| formula | space group | case | method | remark | result | expt. |
|---|---|---|---|---|---|---|
| Rb2BaCd2Se4 | C2/m, No. 12 | - | r²SCAN | doubtful | directionally averaged hole effective mass (harmonic mean) 1.061 m_e | - |
| FeWO4Cl | P4/nmm, No. 129 | two-dimensional structure, 2 layers | vdW-DF-cx | not the ground state | directionally averaged hole effective mass (harmonic mean) 2.745 m_e; highest spin magnetic moment among all atomic sites 3.936 μB | - |
| ordered WTe1.25S0.75 | Cm, No. 8 | - | r2SCAN+rVV10 | - | directionally averaged hole effective mass (harmonic mean) 1.464 m_e; VRH shear modulus G 31.98 GPa; aggregate Young's modulus Y (VRH) 77.22 GPa; energy relative to the composition-weighted average of WS2 and WTe2 in their P63/mmc forms 34.65 meV per atom; Poisson's ratio (Voigt–Reuss–Hill average) 0.207 | - |
| Rb3LuF6 | C2/m, No. 12 | - | GGA-PBEsol | doubtful | directionally averaged hole effective mass (harmonic mean) 8.636 m_e | - |
| Rb6Tl3As2P | C2 | - | GGA-PBEsol | doubtful: the gap is so narrow that the bands may be inverted | directionally averaged hole effective mass (harmonic mean) 0.535 m_e | - |
| Na2CdBrCl3 | Amm2, No. 38 | - | GGA-PBEsol | doubtful | directionally averaged hole effective mass (harmonic mean) 1.197 m_e | - |
| Li4Sr2AsPH2 | Amm2, No. 38 | - | vdW-DF-cx | - | directionally averaged hole effective mass (harmonic mean) 0.399 m_e; energy relative to the composition-weighted average of Li2SrAsH and Li2SrPH in their Cmcm forms 1.372 meV per atom | - |
| CsPbSe3 | P-1, No. 2 | - | MGGAC | doubtful | directionally averaged hole effective mass (harmonic mean) 0.875 m_e | - |
| ordered Al0.4Ga0.6P0.4As0.6 | Cm, No. 8 | - | r2SCAN+D3(BJ) | - | directionally averaged hole effective mass (harmonic mean) 0.331 m_e | - |
| Mg2Cd3SeSTe3 | C2221 | - | GGA-PBEsol | - | directionally averaged hole effective mass (harmonic mean) 0.305 m_e; energy relative to the composition-weighted average of Mg2Cd3Se2Te3 and Mg2Cd3S2Te3 in their I-4m2 forms 0.275 meV per atom | - |
| Ir2P3N | P2_1, No. 4 | - | N12 | - | directionally averaged hole effective mass (harmonic mean) 0.302 m_e; energy relative to the composition-weighted average of IrN2 and IrP2 in their P21/c forms 136.7 meV per atom | - |
| SrPb2Te2Se | C2, No. 5 | - | HSE | - | directionally averaged hole effective mass (harmonic mean) 0.246 m_e; energy relative to the composition-weighted average of SrPb2Te3 and SrPb2Se3 in their Immm forms 15.12 meV per atom | - |
| BaAgCuS2 | Cmme | - | BEEF-vdW | - | directionally averaged hole effective mass (harmonic mean) 0.710 m_e | - |
| ordered Hg0.5Zn0.5S | Pmc2_1, No. 26 | - | vdW-DF-C09 | - | directionally averaged hole effective mass (harmonic mean) 0.243 m_e; VRH shear modulus G 17.67 GPa; aggregate Young's modulus Y (VRH) 48.81 GPa; Poisson's ratio (Voigt–Reuss–Hill average) 0.381; isotropic aggregate V_P 3.894 km s⁻¹ | - |
| barium indium oxide | C2/m, No. 12 | - | SCAN+rVV10 | doubtful | directionally averaged hole effective mass (harmonic mean) 1.417 m_e | - |
| molybdenum(IV) telluride | P-6m2, No. 187 | two-dimensional structure, 4 layers | HISS | doubtful | directionally averaged hole effective mass (harmonic mean) 0.519 m_e | - |
| TlHgInCl6 | P312 | - | r²SCAN | - | directionally averaged hole effective mass (harmonic mean) 0.917 m_e; VRH shear modulus G 5.55 GPa; aggregate Young's modulus Y (VRH) 15.23 GPa; elastic stiffness c11 38.07 GPa; elastic stiffness c12 24.59 GPa; elastic stiffness c13 15.03 GPa | - |
| ZrSnPtSeS5 | Cm, No. 8 | - | r2SCAN+rVV10 | - | directionally averaged hole effective mass (harmonic mean) 1.231 m_e; energy relative to the composition-weighted average of ZrSnPtS6 and ZrSnPtSe6 in their Cm forms -0.142 meV per atom | - |
| Ti4Fe3RuAl8 | P-43m | - | r²SCAN | - | directionally averaged hole effective mass (harmonic mean) 0.761 m_e; energy relative to the composition-weighted average of TiRuAl2 and TiFeAl2 in their F-43m forms 2.384 meV per atom | - |
| LaSc3Al4O12 | Im-3m | - | GGA-PBEsol | - | directionally averaged hole effective mass (harmonic mean) 0.693 m_e; highest Gamma-point phonon wavenumber of the calculated cell 844.6 cm-1 | - |
| Na2LaSbTe4 | P2/m, No. 10 | - | GGA-PBEsol | - | directionally averaged hole effective mass (harmonic mean) 0.320 m_e; VRH shear modulus G 16.12 GPa; aggregate Young's modulus Y (VRH) 40.91 GPa; Poisson's ratio (Voigt–Reuss–Hill average) 0.269; isotropic aggregate V_P 3.117 km s⁻¹; isotropic aggregate V_S 1.752 km s⁻¹ | - |
| PdTeO3 | P21/m | - | rVV10 | - | directionally averaged hole effective mass (harmonic mean) 1.821 m_e; VRH shear modulus G 19.93 GPa; aggregate Young's modulus Y (VRH) 51.87 GPa; Poisson's ratio (Voigt–Reuss–Hill average) 0.301 | - |
| tetragonal Ru2Si3 | P-4c2 | - | r²SCAN | - | directionally averaged hole effective mass (harmonic mean) 0.393 m_e | Ru2Si3 (orthorhombic, Pbcn): hole mass = 7.5 m_e (Hall mobility and Seebeck) |
| Ga6P5Sb | Cm | - | r²SCAN | - | directionally averaged hole effective mass (harmonic mean) 0.208 m_e | - |